Calculations on BaSrBiVO6 in R3 with HSE yield a mass density of 6.411 g/cm3, an average distance from each atom to its closest neighbor of 2.059 Å, a unit-cell edge length a of 5.955 Å, a c of 14.69 Å and a mean distance between the vanadium site and the 6 closest atoms of 1.938 Å.
Calculations on NbMo2C2N in Amm2 with GGA-PBEsol yield a mass density of 8.631 g/cm3, an average distance from each atom to its closest neighbor of 2.185 Å, a unit-cell edge length a of 2.818 Å, a b-axis length of 8.739 Å, a c of 5.044 Å and a mean distance between the molybdenum site and the 6 closest atoms of 2.182 Å.
With r²SCAN, we obtain for Ru5Pb3 in Cmmm, no. 65 a mass density of 13.64 g/cm3, an average distance from each atom to its closest neighbor of 2.768 Å, a unit-cell edge length a of 6.513 Å, a b-axis length of 9.259 Å, a c of 4.550 Å and a d_avg (Ru site to first-shell neighbours) of 2.962 Å.
Calculations on ZrMoN in P4/nmm, no. 129 with r²SCAN yield a mass density of 8.273 g/cm3, an average distance from each atom to its closest neighbor of 2.223 Å, a unit-cell edge length a of 3.216 Å, a c of 7.808 Å and a mean distance between the zirconium site and the 5 closest atoms of 2.279 Å.